Calculated properties

CaSc2ZrO6 in R3 by r²SCAN -> crystal density 4.212 g/cm^3, average nearest-neighbor distance 2.083 Å, lattice constant a 5.476 Å, unit cell dimension c 14.45 Å, average of the 6 shortest interatomic distances from the Sc site 2.130 Å
Ga2AgZr in P4/mmm, #123, +3% biaxial strain in the (001) plane by GGA-PBEsol (remark: doubtful) -> strain energy per atom 15.09 meV atom⁻¹
CdAuAgMgCa in C222_1, #20 by r²SCAN -> crystal density 7.020 g/cm^3, average nearest-neighbor distance 2.840 Å, lattice constant a 5.981 Å, unit-cell edge length b 12.78 Å, unit cell dimension c 5.962 Å, average of the 8 shortest interatomic distances from the Cd site 2.897 Å
Al2Sc5N7 in R-3m, #166, +0.5% biaxial strain in the (0001) plane by PET-OMAD-S (machine-learned potential) -> average volume per atom 10.4 Å³ per atom
C in Fd-3m by SCC-DFTB (tight binding) -> computed VBM–CBM gap 6.94 eV [observed: band gap 5.47 eV (diamond, undoped)]
AgCOBr in Pmn2_1, #31 by SOGGA11-X -> computed minimum direct band gap 6.250 eV
Sc3Ni2Zn in P4/mmm, on the lattice of Sc3Pd2Zn by r²SCAN -> density of states within about 0.2 eV of the Fermi energy 0.659 states/eV per atom
SrZn2Cl4F2 in C2/m by AM05 -> m_e* 0.45 mₑ
NiCr in P4/mmm, #123 by HISS -> density of states within about 0.2 eV of the Fermi energy 0.469 states/eV per atom, average Fermi velocity 5.879 10⁵ m/s
L12 SnNi3 by GGA-PBEsol -> maximum phonon frequency at Γ (simulation cell) 278.7 1/cm, Poisson's ratio (Voigt–Reuss–Hill average) 0.298, longitudinal wave velocity of the polycrystalline aggregate 5.590 km/s, v_t (polycrystal) 3.000 km/s, Debye temperature (elastic) 430.5 K
FrK3Br4 in Cmmm by PET-MAD-S 1.6 (machine-learned potential) -> bulk modulus K 12 GPa
SnPbSSe in R3m, #160, at 4.5 GPa by GGA-PBEsol (remark: without LO-TO splitting) -> highest phonon wavenumber at q = 0 (without LO–TO splitting) 202 1/cm